First-principles data

Cl interstitial in amorphous In-Ga-Zn-O (In:Ga:Zn = 1:2:1), charge -1, as a chloride ion, with Cl bonded to Zn at 2.30 Å, In at 2.94 Å by r2SCAN (remark: a learned potential made the glass) => maximum harmonic wavenumber ν̃_max of the defect atoms, host held fixed 294 cm^-1, Bader partial charge on that chlorine -0.70 e
reaction Rh(C2H4)2Cp(g) + Al(N(CH3)2)3(g) → RhAl(s) + CpH(g) + 2 CH3NCH2(g) + 2 C2H4(g) + HCN(g) + H2(g) + CH4(g) by RPBE//rev-vdW-DF2 (remark: this method missed its lab check, putting depositions too far uphill) => electronic contribution to the reaction energy 1.25 eV, reaction free energy at 200 °C with each gas at 1 bar -3.73 eV, reaction free energy at 300 °C with each gas at 1 bar -4.63 eV, reaction free energy at 400 °C with each gas at 1 bar -5.53 eV
the aqueous cleavage of the Si-Ge bond of Si(GeH3)(OH)2-GeH3 (a cluster model of SiGe) by HF with HCl, 3 further explicit waters, etchant at 1 mol/L, its parts already together, associative path by ωB97M-V/C-PCM//B3LYP-D4 (remark: this method missed its lab check; ωB97M-V's barriers for Ge and SiGe are far above those from measured etch rates) => largest free energy barrier at 25 °C measured from the reactants or any preceding minimum 82.1 kJ mol⁻¹, log₁₀(k_TST/s⁻¹) per bond (25 °C, [preassociated etchant] = 1 M) -1.6
α-quartz GeO2 in #152, substitutional B on the Ge site, charge +1, spin 1, about C1 symmetry, nucleus: B with 4 O at 1.38 to 1.56 Å, part of the defect, 1.56 Å from the atom with the most spin by r2SCAN on HSE06 geometries (remark: a lower, rearranged state exists; in a test radical the isotropic part was over 25% off the all-electron value) => ¹¹B isotropic HFCC -19.9 MHz, dipolar hyperfine coupling T of ¹¹B (A∥ = a_iso + 2T) 0.67 MHz
a-SiO2 slab with 4.1 surface OH per nm², reaction [C11H19O2]* + Ru(tmm)(CO)3 → [C11H19O2]Ru(tmm)(CO)2* + CO (Ru(tmm)(CO)3 = tricarbonyl(trimethylenemethane)ruthenium) at a full inhibitor layer of 2,2,6,6-tetramethyl-3,5-heptanedione (enol) (bound by Hthd + OH* → C11H19O2* + H2O; 1.4 per nm²), less one molecule per cell,, slab cell with a surface area of 1.45 nm² by HSE06-D3(BJ)//r2SCAN+rVV10 (remark: not checked against measurements; from a constrained structure, not a true saddle; one patch of a glass that a learned potential made; the slab has a lower form) => energy of the transition state with respect to the separated reactants 3.64 eV, activation barrier relative to the adsorbed state 4.48 eV
splitting of chemisorbed Al(CH3)3Cl into adsorbed Al(CH3)3 and a chlorine adatom on Al-terminated Al3Ti(110) by rev-vdW-DF2 (remark: this method puts whole depositions too far uphill) => Δ_rE for separately adsorbed species -0.26 eV
bare Ru(0001), ordered monolayer of the thiol C11H25NS (R-SH → RS* + ½ H2, R = 11-aminoundecyl), 4.54 molecules per nm², 2 per cell by rev-vdW-DF2 (remark: this kind of calculation missed its lab check) => SAM thickness (uncoated surface's top atom to molecules' top atom, H atoms excluded) 14.0 Å
reaction Ta(N(CH3)2)N* → Ta(N(CH3)2)* + N* on N-terminated ε-TaN(10-11) by r2SCAN+rVV10//rev-vdW-DF2 (remark: the same calculation in rev-vdW-DF2 missed its lab check; the saddle has no imaginary mode on a rigid slab) => activation barrier relative to the adsorbed reactant 1.56 eV
aqueous Y(OH)2(H2O)-OY(OH)2(H2O) + F⁻ reaction (Y–O cleavage, Y2O3 cluster model), 1 M etchant, 3 more waters treated explicitly, bond from the metal to the incoming group forms first by LC-ωPBE-D3(BJ)/SMD//B3LYP-D4 (remark: this method missed its lab check; the change with temperature is unreliable; the metal has fewer neighbors than in many solids, so may react far more easily than its film; the metal may hold too few waters; ωB97M-V's barriers on metals are below measured ones; forms with a further bridge, which can be much lower, were left out) => decadic logarithm of the Eyring–Polanyi rate per bond in s⁻¹ at 80 °C with etchant at 1 mol dm⁻³ 2.5
extra Li atom in amorphous SiOₓ with x = 1.5, q = +1, mean over supercells by r2SCAN (remark: not checked against measurements; the glass is a bond-switching model) => E_m (10 Å, from lowest-energy site) 0.60 eV
A15 Mo3Si, structure optimized with r2SCAN by PBEsol + Boltzmann transport with a constant relaxation time (remark: the same calculation in r2SCAN missed its lab check on Hall coefficients for a constant mean free path; the mean Hall coefficient's sign depends on the scattering that is assumed) => initial slope dρ_H/dB of the ordinary Hall resistivity at 295 K (negative if electron-like) 0.175 ×10⁻¹⁰ m³/C
amorphous In-Ga-Zn oxide (In:Ga:Zn = 5:1:3), O atom (neighbours Ga at 1.83 Å (which has 4 O), Zn at 1.95 Å (4 O), In at 2.04 Å (6 O); 2.49 Å from the defect) at interstitial H (charge -1; as H on metal; nearest metals Zn at 1.6 Å, Zn at 1.7 Å, Zn at 2.9 Å, In at 2.9 Å and Ga at 3.0 Å) by LAK ΔSCF on r2SCAN geometries (remark: not checked against measurements; a learned potential made the glass; usually not the lowest form at this charge; without the cell's charged background, about 0.2 eV higher per unit of positive charge) => O 1s XPS binding energy shift vs. the mean over O atoms in the defect-free film -0.42 eV
splitting of chemisorbed SiHF3 into adsorbed SiHF2 and a fluorine adatom on Si-terminated NbSi2(10-12) by RPBE//rev-vdW-DF2 (remark: not checked against measurements) => Δ_rE for separately adsorbed species 0.16 eV
dissociation of adsorbed Cu(C2H5) into adsorbed Cu(C2H4) and H on Cu(111) by rev-vdW-DF2 (remark: this method puts whole depositions too far uphill) => Δ_rE for separately adsorbed species -0.14 eV
HfO2:Sm (Pca2₁, 12.5% cation-site substitution, 3.12% of O sites vacant for charge balance), cell relaxed to zero stress, single Hf28Sm4O62 SQS, lowest-energy polarization inversion path found with no imposed uniformity, 32 f.u. by HSE06 on r2SCAN+rVV10 geometries (remark: 4f levels left out) => calculated band gap (at the transition state) 5.22 eV
amorphous InGaZnO_x (In/Ga/Zn molar ratio 2/1/2), O atom (bonded to 1 In, 1 Ga and 1 Zn; 2.66 Å from the defect) at interstitial H (charge -1; as a hydroxyl; nearest metals Ga at 2.5 Å, Ga at 2.6 Å, Zn at 2.7 Å, Zn at 2.7 Å and Zn at 3.0 Å) by HSE06 on r2SCAN geometries (remark: such values missed their lab check; a learned potential made the glass; it may ionize in a larger cell; metals trap two of the electrons, and in HSE06 such forms are almost never as stable as charge +1; includes a lasting rearrangement of the glass) => oxygen-17 quadrupolar coupling C_Q 4.70 MHz